LDA predicts that Mn2CoGe [F-43m] (at 16 GPa) has a calculated band gap of 0.00 eV.